First-principles data

Q: What does r2SCAN+rVV10 give for Cu2NiSr8 (space group No. 12)?
A: The ΔEf is 0.07 eV/atom.

Task: estimate the r²SCAN result for In2Zn9Ca (space group No. 166).
Answer: ΔEf -0.11 eV/atom

Task: estimate the r²SCAN result for AgSc6Te2 (space group No. 189).
Answer: ΔEf -0.66 eV/atom

Task: estimate the r²SCAN result for Zn6PdCa12 (space group No. 204).
Answer: ΔEf -0.17 eV/atom

Task: estimate the r²SCAN result for Ni5TiGe (space group No. 123).
Answer: ΔEf -0.33 eV/atom

Task: estimate the r²SCAN result for Ga2ZnFe5 (space group No. 139).
Answer: ΔEf -0.09 eV/atom

Q: What does r²SCAN give for Au2ZrSc2 (space group No. 127)?
A: The ΔEf is -0.64 eV/atom.

Q: What does r²SCAN give for InRh4Y5 (space group No. 123)?
A: The ΔEf is -0.82 eV/atom.